1. 180° ferroelectric domain wall lying in the (11-20) plane of wurtzite CuBr, armchair inversion domain boundary, +3% biaxial strain perpendicular to the c axis: r²SCAN+rVV10 ⟨d(Cu)⟩ in the domain interior 2.458 Å, Cu mean bond length (domain wall) 2.478 Å, mean bond length l<sub>av</sub> of Cu at the top of the barrier to domain-wall motion 2.460 Å
2. amorphous In-Ga-Zn oxide (In:Ga:Zn = 1:1:4), Zn atom (neighbours O at 1.95, 1.97, 1.98 and 1.99 Å; nearest metal Zn at 2.85 Å), defect-free, quenched sample 1: r²SCAN ΔSCF (remark: not checked against measurements; a learned potential made the glass) Zn 2p core-level shift (CLS) from the mean Zn binding energy in the pristine film -0.20 eV
3. noncentrosymmetric orthorhombic Pca2₁ polymorph of ZrO<sub>2</sub>, +1% biaxial strain in the (111) plane of the film: r²SCAN+rVV10 V/N<sub>cation</sub> 34.29 Å3, mean displacement of the anions along the polar axis from the cubic fluorite positions 0.278 Å, σ<sub>in</sub>-plane, mean (+ tensile, − compressive) 3.4 GPa
4. gaseous PCl3, name: phosphorus trichloride: ωB97M-V//ωB97X-D3(BJ) Cl 3p character of the vertically ionized orbital 54 %, P 3p character of the vertically ionized orbital 27 %, P 3s character of the vertically ionized orbital 18 %, rms radius of the orbital vacated by ionization without geometry relaxation 1.9 Å
5. Pd2Si (space group P-62m), free-standing 0.9 nm thick (0001) film, 5 atomic layers, both faces Pd/Si-terminated and cut 1.75 Å above the next Pd/Si layer: RPBE on rescaled r²SCAN geometries (remark: this method missed its lab check on elements' work functions) WF 4.23 eV
6. OH-terminated amorphous SiO<sub>2</sub> (4.1 OH nm⁻²), reaction [C6H4N3]* + Hf(NMe2)4 → NMe2* + [C6H4N3]Hf(NMe2)3 (Hf(NMe2)4 = tetrakis(dimethylamido)hafnium) at a full inhibitor layer of benzotriazole (bound by benzotriazole + OH* → C6H4N3* + H2O; 2.1 per nm²), less one molecule per cell,, 1.45 nm² of surface per supercell: optB88-vdW//r²SCAN+rVV10 (remark: not checked against measurements; an unconfirmed saddle; one patch of a glass that a learned potential made; the reference layer relaxed to a lower form; the slab has a lower form) apparent activation energy relative to the separated reactants -0.82 eV, activation barrier from the adsorbed state 0.34 eV
7. reaction tmm* → CH2CCH2* + CH2* on Cu(111), tmm: trimethylenemethane: RPBE//rev-vdW-DF2 (remark: not checked against measurements) reaction energy for separately adsorbed reactants and products 1.92 eV
8. gas-phase reaction Mo(tBu)F5 → MoF5 + tBu: a collision-limit estimate on PBE0-D3(BJ) (remark: not checked against measurements) log10 of an upper bound on the high-pressure rate constant in s⁻¹ at 200 °C 11.4, log10 of an upper bound on the high-pressure rate constant in s⁻¹ at 300 °C 13.0
9. PtAl (space group P213), free-standing 1.03 nm thick (110) film, 18 atomic layers, both faces Al-terminated and cut 0.65 Å above the next Al/Pt layer: DFT (r2SCAN) geometry-optimised interlayer separation (layers 1 and 2 from the top) 0.541 Å, geometry-optimised interlayer separation (layers 2 and 3 from the top) 0.587 Å, geometry-optimised interlayer separation (layers 3 and 4 from the top) 0.291 Å
10. gaseous trimethoxoaluminium (Al(OMe)3), Al atom (bonded to 3 O), isolated molecular species: r²SCAN ΔSCF on r²SCAN+rVV10 geometries (remark: its lab check passed, but lacked some of these elements; its calibration, in a metal, may not carry over) Al 2p3/2 binding energy (referenced to the vacuum level, calibrated to one measured line) 80.25 eV
11. BeSe (space group F-43m), coherent twin boundary on (111), a rotation twin: LDA on r²SCAN geometries fault-induced potential step ΔV (electron potential energy), crossing towards the cation face -0.011 eV
12. Ir(111)-supported Ru2 cluster, lowest-energy structure lying parallel to the surface: r²SCAN+rVV10 shortest Ru-Ru internuclear distance in the cluster 2.37 Å, shortest interatomic distance to Ir in the surface 2.44 Å, net Bader charge of the cluster 0.45 e, net Hirshfeld spin moment of the cluster 3.0 μ_B, adhesion energy of the cluster to the support, without cluster relaxation energy (positive = attractive) 7.55 eV
13. pristine Mo(110), surface Mo atom (bonded to H and 10 Mo, and to S of the adsorbate; 0.1 Å above the adsorbate-free surface's top heavy atom) beside the adsorbed product of the step EtSH → SEt* + H* (EtSH dissociates at a bond to H), surface coverage 0.89 nm⁻²: RPBE ΔSCF on r²SCAN+rVV10 geometries (remark: its lab check passed, but had no case like this; the product may have lower forms) Mo 3d5/2 core-electron binding energy (CEBE) from E<sub>F</sub> on a scale anchored to one measured line 227.81 eV, Mo 3d5/2 CLS relative to the substrate component -0.09 eV
14. Ta<sub>2</sub>Br<sub>10</sub>(s), molecular crystal, space group C2/m, Z = 3 in the primitive cell: r²SCAN+rVV10//rev-vdW-DF2 (remark: the same calculation in rev-vdW-DF2 missed its lab check on differences between like compounds; melting and decomposition are ignored) log10(p<sub>vap</sub>/Pa) at 25 °C -1.8, log10(p<sub>vap</sub>/Pa) at 75 °C 0.7, log10(p<sub>vap</sub>/Pa) at 125 °C 2.4, log10(p<sub>vap</sub>/Pa) at 175 °C 3.8, sublimation temperature T<sub>sub</sub> at a vapour pressure of 1 mmHg 388 K
15. wurtzite GaN (space group P63mc), vacancy of Ga, charge -2, spin 1/2, about Cs symmetry, nucleus: N with 4 Ga at 1.94 to 1.96 Å, 2.97 Å from the atom with the most spin, mean of 2 alike: DD-PBE0 on HSE06 geometries isotropic ¹⁴N hfcc 4.64 MHz, ¹⁴N anisotropic hyperfine constant b (A∥ = a + 2b) 2.08 MHz, C<sub>Q</sub>(¹⁴N) -0.06 MHz, Voronoi atomic spin population ρ 0.036 electrons
16. isolated system of one neutral germanium atom and one neutral yttrium atom, spin treatment: unrestricted, state: lowest found: scalar-relativistic r²SCAN ⟨S^2⟩ at 1.3 Å separation 0.75, ⟨S^2⟩ at 1.4 Å separation 0.75, ⟨S^2⟩ at 1.5 Å separation 0.75, ⟨S^2⟩ at 1.6 Å separation 0.75, ⟨S^2⟩ at 1.8 Å separation 0.76, ⟨S^2⟩ at 2 Å separation 0.77
17. gas-phase reaction [Lu(NMe2)3]2 → 2 Lu(NMe2)3: ωB97M(2)//PBE0-D3(BJ) (remark: not checked against measurements) dissociation enthalpy at 298 K 283.4 kJ/mol
18. amorphous In-Ga-Zn oxide (In:Ga:Zn = 1:1:2), O atom (bonded to 1 In, 1 Ga and 2 Zn; to 1 In, 1 Ga and 1 Zn without the defect; 3.54 Å from the defect) at an O vacancy holding one H (charge -1; as H on metal; the missing O was bonded to 2 In and 2 Zn; nearest metals Zn at 1.6 Å, In at 1.9 Å, Zn at 2.3 Å, In at 2.8 Å and Zn at 3.5 Å): DFT (r2SCAN) (remark: such values missed their lab check; a learned potential made the glass; metals trap two of the electrons, and in HSE06 such forms are almost never as stable as charge +1) oxygen-17 quadrupolar coupling C_Q -1.09 MHz, asymmetry parameter of the nuclear quadrupole interaction 0.80
19. gas-phase reaction TiCl3 → TiCl2 + Cl: CCSD(T)//PBE0-D3(BJ) ΔH<sub>r</sub>(T = 298 K) 437.7 kJ/mol
20. amorphous In-Ga-Zn oxide (In:Ga:Zn = 4:1:1), Ga atom (bonded to 4 O; 3.93 Å from the defect) at an O vacancy (charge +2; the missing O was bonded to 2 In, 1 Ga and 1 Zn; nearest metals Ga at 2.3 Å, In at 2.3 Å, In at 2.5 Å, Zn at 2.7 Å and In at 3.6 Å): LAK on r²SCAN geometries (remark: such values missed their lab check; a learned potential made the glass; includes a lasting rearrangement of the glass) gallium-71 quadrupolar coupling C_Q 27.3 MHz
21. gas-phase reaction MoF5(OiPr) → MoF5 + OiPr: a collision-limit estimate on PBE0-D3(BJ) (remark: not checked against measurements) log10 of an upper bound on the high-pressure rate constant in s⁻¹ at 200 °C -9.2, log10 of an upper bound on the high-pressure rate constant in s⁻¹ at 300 °C -4.1, log10 of an upper bound on the high-pressure rate constant in s⁻¹ at 400 °C -0.5
22. reaction NH3* → NH2* + H* on Ru(0001) precovered with 0.6 cymene per nm², 1.59 nm² cell, cymene: p-cymene: optB88-vdW//rev-vdW-DF2 (remark: the same calculation in rev-vdW-DF2 missed its lab check on clean surfaces' barriers; any barrier to entering the layer is left out) E<sub>TS</sub> − E(gas-phase reactant) 0.28 eV
23. B32 LiCd, r2SCAN-relaxed structure: HSE06 + Boltzmann transport with a constant relaxation time (remark: the same calculation in r2SCAN missed its lab check on Hall coefficients for a constant mean free path) weak-field ordinary Hall coefficient at 295 K 1.09 ×10⁻¹⁰ m³/C
24. aminated monoclinic HfO<sub>2</sub>(001), with 3.8 bridging NH<sub>2</sub> and 3.8 bridging OH per nm², etch step *Hf + *NH2 + HF(g) + NH3(g) → *Hf-F + NH3(g) + NH3(g) (HF turning NH2 into NH3, with NH3 as the proton's relay), periodic surface cell, 1.06 nm² in area: r²SCAN+rVV10 (remark: the surface is metastable, as it has a lower form) r‡(N-Hf), longer of two cleaved bonds 2.50 Å, lower bound on the imaginary frequency of the first-order saddle point 191 cm⁻¹